We ran ωB97M-V/SMD//B3LYP-D4 on the aqueous cleavage of the Si-C bond of SiF3-CH=CH2 (a cluster model of a low-k film, as made or after a plasma) by water (in neat water with 3 additional explicit waters, associative route) (remark: this method missed its lab check) and found that its electronic energy change from the isolated reactants to the product complex is -114.2 kJ/mol. We ran ωB97M-V/SMD//B3LYP-D4 on the etch reaction of SiHF2-SiH3 with NH4⁺/F⁻ (silicon cluster model, Si-Si bond breaking, aqueous) (associative mechanism, 3 additional explicit waters, preformed etchant complex at 1 mol/L) (remark: this method missed its lab check) and found that its electronic energy change from the isolated reactants to the product complex is -192.3 kJ/mol. We ran ωB97M-V/SMD//B3LYP-D4 on aqueous W-O scission with OH⁻ as the etching species (WO2(OH)-OWO2OH cluster for WO3) (3 additional explicit water molecules, 1 M etchant, hydrolysis) (remark: this method missed its lab check; includes the metal's uptake of water; the metal may hold too few waters; forms with a further bridge, which can be much lower, were left out) and found that its electronic energy change from the isolated reactants to the product complex is -185.5 kJ/mol. We ran ωB97M-V/SMD//B3LYP-D4 on the Sc-O bond-breaking reaction in wet etching of Sc silicate by aqueous HCl (cluster model Sc(OH)2(H2O)-OSi(OH)3) (3 extra explicit H2O, [preassociated etchant] = 1 M, via initial coordination of the entering group to the metal) (remark: this method missed its lab check; includes the metal's uptake of water; the metal may hold too few waters; forms with a further bridge, which can be much lower, were left out) and found that its electronic energy change from the isolated reactants to the product complex is -149.4 kJ/mol. We ran ωB97M-V/SMD//B3LYP-D4 on the cleavage of the Zr–O bond by HF in water for the Zr(OH)F2-OZr(OH)3 cluster model of ZrO2 (1 M etchant, 3 more waters treated explicitly, bond from the metal to the incoming group forms first) (remark: this method missed its lab check; includes the metal's uptake of water; the metal may hold too few waters; forms with a further bridge, which can be much lower, were left out) and found that its electronic energy change from the isolated reactants to the product complex is -167.0 kJ/mol.